Computed values

r2SCAN run on Sc2Nb2Fe2Si3Ge (space group Cm) finished: calculated band-gap energy = 0.00 eV
MVS run on CaAlSi (space group I4_1md), (110) face, 13.4 Å film finished: average DOS within approximately ±0.2 eV of the Fermi level = 0.317 states/eV per atom
HSE06 run on Na2CdSnBr6 (space group R3), neutral Br vacancy (V_Br) (site 2 of 2), 30-atom cell, from the pure elements finished: defect formation enthalpy ΔH_f = 2.88 eV
AM05 run on RhAg2Zn3 (space group P4/mmm) finished: average DOS within approximately ±0.4 eV of the Fermi level = 0.261 states/eV per atom
PBEsol run on monoclinic LaTaO4, Sr dopant on a La site (Sr_La), 1 in 4 finished: ΔE_sub = 3.94 eV
PET-MAD-S 1.6 (machine-learned potential) run on Pt7Ag2 (space group P-31m), (0001) face, 13.8 Å film finished: surface energy σ = 1.42 J/m2
r2SCAN run on NaLiTiF6 (space group P312) (remark: doubtful: it includes the strain energy of another functional's geometry) finished: mixing energy relative to Li2TiF6 and Na2TiF6 in the P-31m structure = 16.62 meV atom⁻¹
r2SCAN run on TaRhSi (space group Pnma), (100) face, 9.5 Å film finished: work function Φ = 4.78 eV
r2SCAN run on Mg3Y3Zn2Al (space group P-62m) finished: average DOS within approximately ±0.2 eV of the Fermi level = 0.496 states/eV per atom
r2SCAN run on Ti5In4Al (space group P4/mmm), (101) surface, 8.7 Å film finished: average nearest-neighbor distance = 2.789 Å, vertical distance between the film's topmost and bottommost nuclei = 7.872 Å, shortest interatomic contact = 2.578 Å
mBEEF run on SrIrCuZn (space group R3m), (11-20) surface, 8.6 Å film finished: calculated band-gap energy = 0.00 eV
r2SCAN run on YIr4Ge6 (space group I-42m), (001) face, 8.9 Å film finished: calculated band-gap energy = 0.00 eV
r2SCAN run on In2Al5P4As3 (space group R3m), neutral In vacancy (V_In) (site 2 of 2), 42-atom cell, from the pure elements (remark: doubtful) finished: defect formation enthalpy ΔH_f = 3.04 eV
HSE06 run on Mg6S4TeSe (space group P1) finished: calculated band-gap energy = 3.46 eV
r²SCAN+rVV10 run on TiGeO4 (space group Pmmm), Cl dopant on an O site (Cl_O) (next to 1 Ge and 2 Ti), 1 in 24 finished: M_tot per cell = 1 μ_B, maximum local spin moment = 0.395 μ_B
optPBE-vdW run on CaPtIn6 (space group P4/mmm) finished: average volume per atom = 26.7 Å³/atom